DFT results

crystal  symmetry  system  theory  remark  result
Mo2TaSe6  Cm  nanosheet, layer number N = 1  HSE06+D3(BJ)  -  D(E) averaged from about 0.2 eV below to about 0.2 eV above EF 0.334 states/eV per atom
ordered Hf0.75Ti0.25S0.75Se1.25  Pm  nanosheet, layer number N = 1  r²SCAN+D3(BJ)  -  CBM effective mass 0.40 mₑ
ordered MgSe0.5Te0.5  R-3m  (10-10) surface, film thickness 10.4 Å  sX-LDA  -  conduction band minimum below the vacuum level 4.16 eV
ScFe2Al4  I4/mmm  -  mBEEF  -  D(E) averaged from about 0.4 eV below to about 0.4 eV above EF 0.513 states/eV per atom; spin polarization P close to the Fermi level -11.06 %; maximum local spin moment 2.073 μ_B
AuZr4Ge  P4/mcc  (101) surface, film thickness 4.2 Å  HSEsol  -  electron work function 3.81 eV
CrCdF6  R-3  Ag at the Cd position (Ag_Cd), 1 out of 4  PBEsol  -  computed max. energy gap near EF 1.101 eV; computed HOMO-LUMO gap 0.000 eV
In2Pd  I4/mcm  (100) surface, film thickness 6.5 Å  PBEsol  -  electron work function 4.09 eV
Nb8Ta  I4/mmm  (100) surface, film thickness 14.7 Å  r²SCAN+SOC  -  D(E) averaged from about 0.2 eV below to about 0.2 eV above EF 1.077 states/eV per atom
Sc2In2GaN5  R-3m  neutral Sc-on-In antisite, 30-atom cell, from the pure elements  r²SCAN  -  defect formation enthalpy ΔHf -4.42 eV
Ca2HgI4  R-3m  -  rVV10  without LO-TO splitting  highest optical phonon frequency at Γ 223 1/cm
CuMgP  P6_3mc  (11-20) surface, film thickness 3.9 Å  r²SCAN  -  specific surface energy 1.12 J/m^2
AlLa2Mg  P4/mmm  (110) surface, film thickness 10.7 Å  PBEsol  doubtful: the cells may differ in a second way, such as a distortion that only some of them made, so their differences needn't come from the stated change  D(E) averaged from about 0.2 eV below to about 0.2 eV above EF 1.180 states/eV per atom
PdBaO3  P6_3mc  (10-10) surface, film thickness 4.9 Å  LDA  -  conduction band minimum below the vacuum level 2.14 eV
Sn6GaIn8  R-3  -  HSE06  -  computed energy gap 0.00 eV
GaTi2C  R-3m  (11-20) surface, film thickness 4.6 Å  LDA  -  electron work function 3.82 eV
Zr3HfO  R-3m  F at the O position (F_O), 1 out of 7  r²SCAN  -  lattice parameter along the a axis 6.430 Å; unit-cell edge length c 7.873 Å; average distance from the dopant site to its 6 nearest neighbors 2.341 Å; volumetric strain based on volume per atom 0.698 %
ordered Ga0.75Al0.25P0.25Sb0.75  Pmm2  neutral P vacancy (V_P), supercell size: 32 atoms  LDA  -  computed HOMO-LUMO gap 0.000 eV
HgAg2GeS3Te  Cm  (010) surface, film thickness 12.0 Å  HISS  -  conduction band minimum below the vacuum level 4.49 eV
AlHg2AgSe4  I-42m  (100) surface, film thickness 12.0 Å  PBEsol  -  ionization potential (IP) 5.97 eV
Al2GaNP2  Imm2  -  r²SCAN-L  -  cell volume per atom 16.7 Å^3/atom
KGeH3  P21/m  Sb substituting for Ge, 1 in 6  HSE06  -  computed max. energy gap near EF 1.676 eV; computed HOMO-LUMO gap 0.846 eV; maximum local spin moment 0.198 μ_B
TiIrCuAl  F-43m  (110) surface, 4.3 Å film  r²SCAN+D3(BJ)-ATM  -  D(E) averaged from about 0.2 eV below to about 0.2 eV above EF 1.162 states/eV per atom
chalcopyrite BeCN2  I-42d  -  HSE06  -  lattice parameter along the a axis 3.735 Å; unit-cell edge length c 6.918 Å; mass density 3.376 g/cc; avg. NN distance rNN 1.533 Å; average distance d_avg from C to the 4 nearest atoms 1.482 Å
SnSiO4  Cmmm  Ge substituting for Sn, 1 in 4  HISS  -  computed max. energy gap near EF 5.762 eV; computed HOMO-LUMO gap 5.762 eV